First-principles data

At the r2SCAN+rVV10, from the optical spectrum level, YSb₂Te (P4/nmm, no. 129) shows a free-carrier plasma frequency ωp of 5.86 eV.

At the r2SCAN, from the optical spectrum level, Rb₃Cl₂ (R3̄m, no. 166) shows a free-carrier plasma frequency ωp of 1.93 eV.

According to PBEsol, from the optical spectrum, cubic perovskite BaNbO₃ (wavelength: 633, thickness: 10) has a free-carrier plasma frequency ωp of 4.78 eV.

At the r2SCAN, from the optical spectrum level, LiPd₆ZnIn₄ (P3̄m1, no. 164) shows a free-carrier plasma frequency ωp of 7.23 eV.

According to PBEsol, from the optical spectrum, BaHf₃S₆ (C2/m, no. 12) (wavelength: 633, thickness: 10) has a free-carrier plasma frequency ωp of 3.53 eV.

According to r2SCAN+rVV10, from the optical spectrum, AuCu3-type ThSn₃ (Pm3̄m, no. 221) has a free-carrier plasma frequency ωp of 7.44 eV.

According to r2SCAN, from the optical spectrum, V₂RuSi (F4̄3m, no. 216) has a free-carrier plasma frequency ωp of 3.34 eV.

At the r2SCAN, from the optical spectrum level, NaNb₄O₆ (P4/mmm, no. 123) shows a free-carrier plasma frequency ωp of 3.53 eV.

According to PBEsol, from the optical spectrum, Cu₃S₈ (R3̄, no. 148) (wavelength: 633, thickness: 200) has a free-carrier plasma frequency ωp of 4.21 eV.

At the PBEsol, from the optical spectrum level, Zr4CN3 (R-3m) (wavelength: 800, thickness: 10) shows a free-carrier plasma frequency ωp of 6.97 eV.

At the PBEsol, from the optical spectrum level, Mg2PdAl (P63/mmc) (wavelength: 532, thickness: 10) shows a free-carrier plasma frequency ωp of 6.04 eV.

According to r2SCAN, from the optical spectrum, MgTi₄N₅ (Immm, no. 71) has a free-carrier plasma frequency ωp of 5.09 eV.

At the r2SCAN, from the optical spectrum level, MgGa₃Ge (P4/nmm, no. 129) shows a free-carrier plasma frequency ωp of 6.29 eV.

According to PBEsol, from the optical spectrum, Sc₂AlSi₃ (Amm2, no. 38) (wavelength: 633, thickness: 10) has a free-carrier plasma frequency ωp of 4.75 eV.

At the r2SCAN+rVV10, from the optical spectrum level, LiAcSb2Se (I4/mmm) shows a free-carrier plasma frequency ωp of 5.40 eV.

According to r2SCAN+D3, from the optical spectrum, BaN₂ (I4/mmm, no. 139) has a free-carrier plasma frequency ωp of 5.13 eV.

At the r2SCAN+rVV10, from the optical spectrum level, Th₂O₂Te (I4/mmm, no. 139) shows a free-carrier plasma frequency ωp of 2.53 eV.

At the r2SCAN, from the optical spectrum level, SrPd₂As₂ (I4/mmm, no. 139) shows a free-carrier plasma frequency ωp of 4.85 eV.

At the r2SCAN, from the optical spectrum level, NaAuIn₂ (Cmcm, no. 63) shows a free-carrier plasma frequency ωp of 4.90 eV.

According to r2SCAN+rVV10, from the optical spectrum, Ca3CuZr2N4 (R3m) has a free-carrier plasma frequency ωp of 2.64 eV.

At the r2SCAN+rVV10, from the optical spectrum level, Ca3Zn2Ga2 (Immm) (wavelength: 633, thickness: 10) shows a free-carrier plasma frequency ωp of 4.19 eV.

According to r2SCAN, from the optical spectrum, RaBaCu4As4 (P4mm) has a free-carrier plasma frequency ωp of 4.25 eV.

According to PBEsol, from the optical spectrum, Ti₂CSb (P6₃/mmc, no. 194) (wavelength: 800, thickness: 10) has a free-carrier plasma frequency ωp of 4.94 eV.

At the r2SCAN, from the optical spectrum level, ZrNiP (Pnma) shows a free-carrier plasma frequency ωp of 2.65 eV.